DFT results

At the rev-vdW-DF2//r²SCAN+rVV10 level, the etch step (*CH2)2(*O)SiF + H(g) → (*CH2)(*O)SiHF + *CH2• (H• breaking the Si-C back bond, from the Si side; CH2 in place of two of the site's O neighbours) on α-cristobalite SiO2(101) with 4.9 Q3 silanols per nm² (1.63 nm² slab cell) (remark: r2SCAN+rVV10 missed its lab check on barriers; semilocal DFT tends to lower or remove radicals' barriers) shows an activation barrier (from the adsorbed state) of 0.56 eV and an overall barrier (largest rise from any state to a later one) of 0.56 eV. According to r²SCAN+rVV10, the reaction Se-Se + CH3OH → Se-OCH3 + H-Se of one molecule with one Se-Se bond in amorphous GeSe2 (lowest found in a search over such bonds) (remark: this method missed its lab check on reaction energies; a learned potential made the glass) has a reaction energy (from the free gas and the empty glass, negative if favourable) of 0.68 eV. According to DFT-PBEsol, the band of the umbrella of CH3 bonded to three Mo (mixed with the antisymmetric deformation of CH3 bonded to three Mo; one mode per cell) at the reacting site before the step Me* + H* → CH4 (earlier: CH4 dissociates at a bond to H) on clean Mo(110) surface (1.1 nm² per periodic cell) (remark: not checked against measurements) has an infrared intensity (per cell, field normal to the surface) of 10 km/mol. At the DFT-PBEsol level, randomly placed In atoms on Si sites in NiSi [Pnma] (3.1 per 100 lattice sites, or 6% of the Si sites) shows a density of 6.33 g/cm³ and a volume change from the perfect crystal with as many sites (uncertain by 0.5 points or more) of 2.2 %.